Q: What does LDA on rescaled PBEsol geometries give for the step along [0001] on the (10-10) surface of Co (P63/mmc) (unreconstructed, terrace ending in a close pair of planes, one layer high, from the vicinal (6-1-50) surface with terraces 13.5 Å wide, lowest-energy edge termination in PBEsol, whose least coordinated atom is Co with 7 neighbours) (remark: the same calculation in r2SCAN+rVV10 missed its lab check)?
A: The step formation energy per period is 701 meV and the step formation energy per length is 178.8 meV/Å.